First-principles data

transition-state theory on HSE06-D3(BJ)//r2SCAN+rVV10 gives the reaction O-H* + InMe3 → O-InMe2* + CH4 (first ligand exchange) on hydroxylated α-cristobalite SiO₂(101) with 4.9 single silanols per nm² (1.63 nm² simulation cell) (remark: r2SCAN+rVV10 missed its lab check on barriers) a log10 of the rate of crossing the barrier in s⁻¹ (from the gas at 1 Torr, per free site, 100 °C) of 3.1, a log10 of the rate of crossing the barrier in s⁻¹ (from the gas at 1 Torr, per free site, 200 °C) of 2.4, a log10 of the rate of crossing the barrier in s⁻¹ (from the gas at 1 Torr, per free site, 300 °C) of 1.9, a log10 of the rate of crossing the barrier in s⁻¹ (from the gas at 1 Torr, per free site, 400 °C) of 1.6, a log10 of the rate constant of crossing the barrier in s⁻¹ (from the adsorbed state, 100 °C) of 4.2 and a log10 of the rate constant of crossing the barrier in s⁻¹ (from the adsorbed state, 200 °C) of 5.8.
transition-state theory on ωB97M-V//r2SCAN+rVV10 predicts that the etch step (*Si)2(*SiH)GeH + H2O(g) → (*Si)2GeH(OH) + *SiH2 (H2O breaking the Ge-Si dimer bond) on Si₀.₅Ge₀.₅(100) 2×1 with a single H bonded to each dimer atom (Ge site, starting bonds (Å): H 1.54, Si 2.40, Si 2.41, Si 2.44, cell 1.22 nm²) (remark: r2SCAN+rVV10 missed its lab check on barriers; one random arrangement of the alloy) has a log10 of the rate of crossing the barrier in s⁻¹ (from the gas at 1 Torr, per free site, 25 °C) of -22.8, a log10 of the rate of crossing the barrier in s⁻¹ (from the gas at 1 Torr, per free site, 250 °C) of -11.7, a log10 of the rate of crossing the barrier in s⁻¹ (from the gas at 1 Torr, per free site, 600 °C) of -5.7, a log10 of the rate constant of crossing the barrier in s⁻¹ (from the adsorbed state, 25 °C) of -17.3 and a log10 of the rate constant of crossing the barrier in s⁻¹ (from the adsorbed state, 250 °C) of -4.8.
transition-state theory on RPBE//r2SCAN+rVV10 predicts that the reaction Si2H6(g) → SiH3* + SiH3* (dissociative adsorption; the two halves go to facing atoms of two dimer rows) at whichever two nearby dimer atoms give the lowest path (bare Si and bare Si) on clean strained-Si (001) surface (2×1, −1.5% in-plane strain) (2.29 nm² simulation cell) (remark: r2SCAN+rVV10 missed its lab check on barriers; a state with two lone dangling bonds may have a lower, spin-polarized form) has a log10 of the rate of crossing the barrier in s⁻¹ (from the gas at 1 Torr, per free site, 400 °C) of -4.5, a log10 of the rate of crossing the barrier in s⁻¹ (from the gas at 1 Torr, per free site, 600 °C) of -2.9, a log10 of the rate of crossing the barrier in s⁻¹ (from the gas at 1 Torr, per free site, 800 °C) of -2.0 and a log10 of the rate of crossing the barrier in s⁻¹ (from the gas at 1 Torr, per free site, 1000 °C) of -1.3.
transition-state theory on HSE06-D3(BJ)//r2SCAN+rVV10 with a ωB97M-V cluster correction gives the etch step (*Ge)3GeF + HF(g) → (*Ge)2GeF2 + *GeH (HF breaking the Ge-Ge back bond) on Ge(111):F (1 F per top Ge) (lateral cell size: 1.25 nm²) (remark: r2SCAN+rVV10 missed its lab check on barriers; a structure isn't fully relaxed) a log10 of the rate of crossing the barrier in s⁻¹ (from the gas at 1 Torr, per free site, 25 °C) of -26.6, a log10 of the rate of crossing the barrier in s⁻¹ (from the gas at 1 Torr, per free site, 250 °C) of -14.1 and a log10 of the rate of crossing the barrier in s⁻¹ (from the gas at 1 Torr, per free site, 600 °C) of -7.3.